Within HSE06@PBE, SnSi7 in Amm2 is found to have a calculated widest gap near the Fermi level of 0.711 eV and a calculated gap between filled and empty levels of 0.711 eV. O2 Si1 in I$\bar{4}$m2 was studied in HSE06@PBE, where its calculated widest gap near the Fermi level equals 7.464 eV and its calculated gap between filled and empty levels equals 7.464 eV. As measured, O2 Si1 (amorphous, fused silica) has a band gap of 9.0 eV (298 K). $\mathrm{Ge_{Si}}^{×}$ (6-fold site) in ordered Ge$_{0.5}$Si$_{2.5}$N$_{4}$ in F$\bar{4}$3m (supercell of 28 atoms) was studied in GFN1-xTB (tight binding), where its calculated widest gap near the Fermi level equals 3.216 eV and its calculated gap between filled and empty levels equals 3.216 eV. Within PBE, $\mathrm{v_{O}}^{×}$ (5-fold site) in Ba2 O6 Pb1 Sn1 in C2/m (supercell of 30 atoms) is found to have a calculated widest gap near the Fermi level of 0.341 eV and a calculated gap between filled and empty levels of 0.092 eV.